Calculated properties

Within PBEsol ΔSCF on r2SCAN+rVV10 geometries, a surface Si atom (bonded to 3 Si, and to S of the adsorbate; 0.5 Å below the adsorbate-free surface's top heavy atom) beside intact adsorbed EtSH on bare Si(100), with buckled dimers (p(2×2)) (coverage 0.85 per nm²) (remark: its lab check passed, but had no case like this; at best metastable, as a reacted form is lower) is found to have a Si 2p3/2 core-level binding energy (CLBE, from the surface's pre-adsorption vacuum level, aligned to one measured peak) of 104.92 eV and a ΔBE(Si 2p3/2) vs. the substrate peak of 0.58 eV.
Within r2SCAN+rVV10, a free-standing (011) film of 8 cation layers cut from polar orthorhombic (Pca21) HfO2 (polar axis c, with 3 HCl taken up on each face per 37 Å² cell) (remark: not checked against measurements; it may have no barrier to the lower form; only metastable) is found to have an average cation Bader charge in cation layer 1 (counted from the positive polar surface) of 2.61 e, an average cation Bader charge in cation layer 2 (counted from the positive polar surface) of 2.64 e, an average cation Bader charge in cation layer 3 (counted from the positive polar surface) of 2.66 e, an average cation Bader charge in cation layer 4 (counted from the positive polar surface) of 2.66 e, an average cation Bader charge in cation layer 5 (counted from the positive polar surface) of 2.67 e and an average cation Bader charge in cation layer 6 (counted from the positive polar surface) of 2.67 e.
gaseous HfF2(OH) (name: difluoro(hydroxo)hafnium) was studied in ωB97M-V//ωB97X-D3(BJ) (remark: not checked against measurements), where its vertical ionization potential equals 7.71 eV, its ionization energy (adiabatic) equals 7.40 eV, its electron affinity at the fixed neutral geometry equals 0.87 eV, its electron affinity (adiabatic) equals 0.94 eV and its vertical photodetachment energy of the anion equals 1.25 eV.
Within hybrid DFT (HSE06), a native Ge interstitial in zincblende Si0.5Ge0.5 (space group #216) (an ordered alloy, charge +1, spin 1/2, about Cs symmetry, nucleus: Si with 4 Ge at 2.42 to 2.44 Å, 2.84 Å from the atom with the most spin) (remark: this charge is never the stable one; the isotropic part lacks core polarization) is found to have a ²⁹Si A-tensor principal component of least magnitude of -58.4 MHz, a middle principal silicon-29 HFC value by magnitude of -60.1 MHz and a largest-magnitude principal value of the ²⁹Si hyperfine tensor of -60.2 MHz.
Within HSE06-D3(BJ)//r2SCAN+rVV10, the reaction Cl* + H* → HCl(g) (recombinative desorption; both atoms leave one Ge atom) with both atoms from the first of two neighbouring top atoms that aren't dimerised (GeH-Cl and GeH-H) on otherwise H-terminated Ge(001)-2×1 with −3.0% in-plane strain (2.41 nm² cell) (remark: not checked against measurements) is found to have a reaction energy to the separated products of 1.44 eV, a reaction energy, final state = products on the surface before desorption of 1.17 eV and a desorption energy of the gaseous product of 0.27 eV.
The reaction Ru(tmm)(CO)3 → Ru(tmm)(CO)2* + CO (Ru(tmm)(CO)3 = tricarbonyl(trimethylenemethane)ruthenium) at a full inhibitor layer of butylphosphonic acid (bound by BuPO3H2 + OH* → PC4H10O3* + H2O; 5.4 per nm²), less one molecule per cell, on amorphous Al2O3 with 7.2 OH per nm² (1.11 nm² cell, gas at 10 Pa) was studied in transition-state theory on rev-vdW-DF2//r2SCAN+rVV10 (remark: not checked against measurements; a structure isn't fully relaxed; from a constrained structure, not a true saddle; one patch of a glass that a learned potential made; other bonds change too; the final products' energy is unknown; the reference layer relaxed to a lower form; the slab has a lower form; with estimated vibrations), where its base-10 logarithm of the per-site net rate in s⁻¹ at 150 °C, assuming no competing reactions equals -72.4, its base-10 logarithm of the per-site net rate in s⁻¹ at 250 °C, assuming no competing reactions equals -58.6 and its base-10 logarithm of the per-site net rate in s⁻¹ at 350 °C, assuming no competing reactions equals -49.2.
Within rev-vdW-DF2, RuH(PF2)2(PF3)2 adsorbed on Ru(0001) (remark: this method missed its lab check; a bond is so stretched that an adsorbate may be little more than its pieces; some starts fell apart, so it may be short-lived) is found to have a formation energy taking Ru(s), HF(g), PH3(g) and H2(g) as the reference states of -10.99 eV.
a free-standing (001) film of 8 cation layers cut from polar orthorhombic (Pca21) ZrO2 (polar axis c, with 1 × (OH⁻ added on the positive face and H⁺ added on the negative face) per 27 Å² cell) was studied in HSE06 on r2SCAN+rVV10 geometries (remark: not checked against measurements; sensitive to the arrangement of H; the k-mesh can miss a band edge), where its electron affinity E_vac − EC (bulk EC, surface with positive bound polarization charge) equals 2.08 eV and its electron affinity (EA) based on the bulk conduction band edge, on the face with negative polarisation charge equals 1.85 eV.
Within DFT (r2SCAN), an O atom (bonded to 3 In and 2 Zn; to 1 In and 2 Zn without the defect; 3.71 Å from the defect) at interstitial H (charge +1; as a hydroxyl; nearest metals Ga at 2.4 Å, Zn at 2.5 Å, Zn at 2.6 Å, In at 2.9 Å and Zn at 2.9 Å) in amorphous InGaZnO4 generated with a cooling rate of 270 K/ps (remark: such values missed their lab check; a learned potential made the glass; includes a lasting rearrangement of the glass) is found to have a ¹⁷O quadrupolar coupling constant C_Q of -2.16 MHz and a quadrupolar asymmetry parameter ηQ of 0.68.
Within PBEsol (partly with r2SCAN force constants) + T-matrix and Boltzmann transport, Mg replacing Si in β-silicon nitride (charge -2, no free-carrier scattering, 1e20 defects/cm³, averaged over directions) (remark: the same calculation in r2SCAN missed its lab check on dopants that give free carriers; the defect's scattering is probably a little low; this method makes the pure crystal's conductivity far too high) is found to have a lattice thermal conductivity κL at 200 K of 124 W/mK, a lattice thermal conductivity κL at 400 K of 66.3 W/mK and a lattice thermal conductivity κL at 600 K of 46.2 W/mK.
An In atom (neighbours O at 2.06, 2.14 and 2.17 Å; H at 1.78 and 2.20 Å; nearest metal In at 3.35 Å; 1.78 Å from the defect) at an O vacancy holding two H (charge 0; as two H on metals; the missing O was bonded to 4 In; nearest metals In at 2.0 Å, In at 2.1 Å, In at 2.9 Å, In at 3.2 Å and In at 3.6 Å) in amorphous In2O3 was studied in DFT (r2SCAN) (remark: not checked against measurements; a learned potential made the glass; the structure isn't a minimum in HSE06; with the core hole its sign may differ), where its initial-state In 1s core-level shift (CLS) from the mean In binding energy in the defect-free film equals 0.62 eV and its initial-state ΔBE(In 1s) vs. the same atom without the defect equals 0.23 eV.
Within DFT (r2SCAN), wz-Al0.75Sc0.25N with a cation-site Ga concentration of 50% (stress-free, one quasi-random Ga24Sc12Al12N48 cell, uniform polarization reversal through the layered hexagonal structure) (remark: not checked against measurements) is found to have a polarization reversal barrier of 246.5 meV per formula unit and an energy of the switched state referenced to the as-built state, dopants staying on the same sites of 3.4 meV per formula unit.